Calculations on Ba6PtNi (space group P-31c) with r2SCAN yield a near-Fermi-level density of states (DOS, window half-width ≈ 0.4 eV) of 0.833 states/eV per atom. Calculations on a silicon dopant on a boron site (Si$_{B}$) (site 2 of 4) in Ga$_3$AlB$_4$N$_8$ (space group #156) (Si doping level: 25%) with DD-RSH-CAM (remark: doubtful: the moment doesn't fit the electron count, so bands are partly filled on this k-mesh) yield a theoretical maximum bandgap in the neighbourhood of the Fermi energy of 2.721 eV, a theoretical energy separation between the highest filled and lowest empty states of 0.000 eV, a net spin magnetisation per cell of 0.667 μB and a max. atomic spin moment m$_s$ of 0.080 μB. Calculations on a neutral chromium monovacancy (V$_{Cr}$) in LuCr$_4$Al$_8$ (space group #139) (26 atoms per supercell) with BLYP (remark: doubtful) yield a near-Fermi-level density of states (DOS, window half-width ≈ 0.4 eV) of 0.722 states/eV per atom, a spin polarisation near the Fermi level of -6.95 %, a net spin magnetisation per cell of 2.943 μB and a max. atomic spin moment m$_s$ of 1.659 μB. With SevenNet-0 (machine-learned potential), we obtain for Nb2Te3Se3 (space group Pm) (remark: doubtful: it includes the strain energy of another functional's geometry) a heat of formation of -0.49 eV/atom. Calculations on a gallium dopant on a silicon site (Ga$_{Si}$) in CaPtSi (space group #198) (substitution level 1/16) with r2SCAN (remark: doubtful) yield a substitutional energy of 0.44 eV. With EAM (force field), we obtain for the (100) face of ZrMo$_4$ (space group #87) (thickness t = 14.3 Å) a specific surface energy of 2.33 J/m2. With r2SCAN, we obtain for a neutral aluminum-on-tin antisite (Al$_{Sn}$) (site 3 of 4) in ZrMn$_6$AlSn$_5$ (space group #187) (39 atoms per supercell) (remark: doubtful) a net spin magnetisation per cell of 41.19 μB. With PBEsol, we obtain for the (110) face of Zr$_4$AgZn (space group #123) (thickness t = 6.9 Å) a specific surface energy of 1.83 J/m2. With r2SCAN, we obtain for CoNiZnGe (space group #216) a heat of formation of -0.13 eV/atom. Calculations on the (100) face of In$_8$Al (space group #139) (thickness t = 10.1 Å) with r2SCAN yield a vacuum work function of 3.89 eV. With HLE16, we obtain for Li substituting for Cd in Cs3CdCl5 (space group I4/mcm) (1 in 4) a net spin magnetisation per cell of 1 μB and a max. atomic spin moment m$_s$ of 0.116 μB. With optPBE-vdW, we obtain for the (010) face of Rb$_2$ZrCl$_4$Br$_2$ (space group #12) (thickness t = 10.9 Å) a CBM depth below vacuum of 3.82 eV. Calculations on Ir$_4$Pt$_2$AlCo$_5$ (space group #139) with r2SCAN (remark: doubtful) yield a Voigt–Reuss–Hill shear modulus of 105.7 GPa, an E$_{VRH}$ of 276.3 GPa, a highest Gamma-point phonon wavenumber of the calculated cell of 315.2 cm⁻¹, an alloy formation enthalpy from the P4/mmm parent compounds Ir$_2$PtAl$_3$ and Ir$_2$PtCo$_3$ of 18.56 meV per atom, a ν$_H$ of 0.307 and a longitudinal acoustic velocity (polycrystalline average) of 4.950 km s⁻¹. With PBEsol+D3(BJ), we obtain for the (100) face of InGa$_3$Al$_2$P$_6$ (space group #5) (thickness t = 11.7 Å) (remark: doubtful: it includes the strain energy of another functional's geometry) a specific surface energy of 1.24 J/m2. Calculations on Sn$_2$Ge$_3$ (space group #12) with LDA yield a near-Fermi-level density of states (DOS, window half-width ≈ 0.4 eV) of 0.109 states/eV per atom. Calculations on the (100) face of VHfTaC$_3$ (space group #107) (thickness t = 7.8 Å) with r2SCAN yield a near-Fermi-level density of states (DOS, window half-width ≈ 0.2 eV) of 0.378 states/eV per atom.